First-principles data

SevenNet-0+D3(BJ) (machine-learned potential) predicts that the Ni_Hg defect in β-mercury sulfide (1 in 16) has an energy of substitution of 0.1 eV. DFT (r2SCAN) predicts that the Cu_i⁰ defect in LaY2Cu2Al7 (#12) (36-atom cell) has a mean density of states in a window of roughly ±0.4 eV centred on EF of 0.354 states/eV per atom. DFT (r2SCAN) gives Fe2Pt5Ni3 (#123) a net spin moment of 1.1 Bohr magnetons per atom. DFT (r2SCAN) gives Mo3Pd2N (#213) a formation energy from the elements of -0.2 eV per atom. vdW-DF3-opt2 gives the Vac_Ti⁰ defect (site 2 of 3) in MgTi5 (#187) (24-atom cell) a mean density of states in a window of roughly ±0.4 eV centred on EF of 1.279 states/eV per atom. Experimentally, undoped Sr3V2O8 (rhombohedral, R-3m) has an optical gap of 3.85 eV (fundamental absorption boundary, optical absorption). DFT (r2SCAN) gives the Zn_V defect in palmierite-type strontium orthovanadate (1 in 4) a theoretical largest energy gap near the Fermi level of 2.597 eV. DFT-LDA predicts that ordered Sc2P0.5As0.5Bi (#74) has a mean density of states in a window of roughly ±0.4 eV centred on EF of 0.264 states/eV per atom. BEEF-vdW gives the Ru_Co defect (4-fold site) in YCo2P2 (#129) (1 in 16) a mean density of states in a window of roughly ±0.4 eV centred on EF of 0.515 states/eV per atom, a spin polarization ratio near the Fermi energy of 5.35 % and a maximum spin magnetic moment on a single atom of 0.536 μB. r2SCAN+SOC predicts that the Zn_Ag defect in SrAg2GaGe (#107) (1 in 10) has a mean density of states in a window of roughly ±0.4 eV centred on EF of 0.360 states/eV per atom. DFT (PBEsol) predicts that the Ga2AlPAs2 (010) surface (#44) (17.8 Å film) has a surface energy per unit area of 0.7 J m⁻². PET-OMAD-S (machine-learned potential) predicts that the Zr2GaC (11-20) surface (#166) (6.6 Å film) has a surface energy per unit area of 2.2 J m⁻². DFT (r2SCAN) gives the NaAgC2 (110) surface (#123) (15.8 Å film) a surface energy per unit area of 0.2 J m⁻². DFT (r2SCAN) predicts that KRbNbBr2I4 (#5) has a mean density of states in a window of roughly ±0.4 eV centred on EF of 0.751 states/eV per atom and a mixing energy relative to Rb2NbBr2I4 and K2NbBr2I4 in the C2/m structure of 0.897 meV per atom. r2SCAN+rVV10 gives the Li2Cu2TiS4 (001) surface (#121) (16.8 Å film) a surface energy per unit area of 0.6 J m⁻². MS-B86bl gives the Y_Sc⁰ defect in YScO2 (#166) (28-atom cell) a theoretical energy gap between occupied and unoccupied states of 0.000 eV. HSE12s predicts that the MnNiCu2 (100) surface (#139) (5.3 Å film) has a work function φ of 4.0 eV.